Calculated properties

monoclinic Mg5CdSeTe5 in Cm, monoclinic was studied in r2SCAN (remark: doubtful: it includes the strain energy of another functional's geometry), where its ΔEf equals -1.03 eV per atom. Within PBEsol, a Cl substitutional on O (Cl_O) in rhombohedral NiO in R-3m, rhombohedral (site fraction 1/14) (remark: doubtful) is found to have a total spin magnetic moment of the cell of 0.000 Bohr magnetons and a largest local magnetic moment (spin contribution) of 1.250 Bohr magnetons.